First-principles data

DFT-r2SCAN run on CaLa2YFe (P4/mmm) finished: electrons per atom (filled shells, La 5d) = 2.5, band centre from the Fermi level (filled shells, La 5d) = -1.35 eV, electrons per atom (filled shells, La 4f) = 0.2, band centre from the Fermi level (filled shells, La 4f) = -0.97 eV, electrons per atom (filled shells, Y 4d) = 1.9, band centre from the Fermi level (filled shells, Y 4d) = -1.17 eV
DFT-HSE06 run on C12H18Cl4N2 (P-1) finished: calculated least direct gap = 4.92 eV, calculated band gap with spin-orbit coupling = 4.92 eV